DFT results

GaN (gallium nitride), Li$_{\mathrm{Ga}}$, -2 charge state, 1 × 10²⁰ defects per cm³, excluding scattering by free carriers, isotropic average; r2SCAN + T-matrix and Boltzmann transport (remark: this method missed its lab check on dopants that give free carriers; the defect's scattering is probably a little low); lattice thermal conductivity at 200 K: 198 W/(m K); lattice thermal conductivity at 400 K: 101 W/(m K); lattice thermal conductivity at 600 K: 70.6 W/(m K)
aqueous-phase ligand exchange between [TaO(OH)$_3$(H$_2$O)$_2$] and NH$_2$OH yielding [Ta(NH$_2$O)(OH)$_4$(H$_2$O)] + H$_2$O, ligand, in any protonation state: hydroxylamine; PBE0-D3(BJ)/SMD//B3LYP-D4 with 12 explicit outer waters (remark: not checked against measurements, and ωB97M-V/SMD's mean absolute error on binding constants is 1.8 log units); log10 of the equilibrium constant at 25 °C: 4.6
LaRh3Si2 (space group Imma), r2SCAN structure, axes c < a < b; LAK; ballistic conductance per area (across the (111) plane): 0.187 ×10¹⁵ S/m²
the gas-phase silylation TiCl4 + SiHCl3 → Ti(SiCl3)Cl3 + HCl; PBE0-D3(BJ)//ωB97X-D3(BJ) (remark: not checked against measurements); activation enthalpy at 298 K (from separated reactants, singlet path): 178.0 kJ/mol
the reaction Mo(CO)* → Mo* + CO* on Mo(321); harmonic transition-state theory on rev-vdW-DF2 (remark: this method missed its lab check on barriers); log10 of the forward rate constant in s⁻¹ (200 °C): 8.0; log10 of the forward rate constant in s⁻¹ (300 °C): 9.0; log10 of the forward rate constant in s⁻¹ (400 °C): 9.6; log10 of the backward rate constant in s⁻¹ (300 °C, per site at unit coverages): 10.2
single gas-phase pair of neutral Ru and Bi atoms, lowest-lying state found, unrestricted orbitals; scalar-relativistic r2SCAN; net number of unpaired spins (0.4 Å apart): 1; net number of unpaired spins (0.45 Å apart): 1; net number of unpaired spins (0.5 Å apart): 1; net number of unpaired spins (0.6 Å apart): 1; net number of unpaired spins (0.7 Å apart): 1; net number of unpaired spins (0.8 Å apart): 1
gas-phase dissociative ionization e⁻ + AlCl3(py) → AlCl2(py) + Cl⁺ + 2 e⁻, py: pyridine; ωB97M-V//ωB97X-D3(BJ) (remark: not checked against measurements); thermochemical threshold energy at 0 K: 18.46 eV
surface reaction CH$_3$CH$_2$CH$_2$CH$_2$_ads → CH$_3$CH$_2$CH$_2$CH_ads + H_ads on NiSi(111), Ni/Si termination; harmonic transition-state theory on r2SCAN+rVV10//rev-vdW-DF2 (remark: the same calculation in rev-vdW-DF2 missed its lab check on barriers; the barrier may be too low, as DFT didn't follow the whole path); log10 of the forward rate constant in s⁻¹ (200 °C): -0.7; log10 of the forward rate constant in s⁻¹ (300 °C): 1.7; log10 of the forward rate constant in s⁻¹ (400 °C): 3.3; log10 of the backward rate constant in s⁻¹ (300 °C, per site at unit coverages): 1.4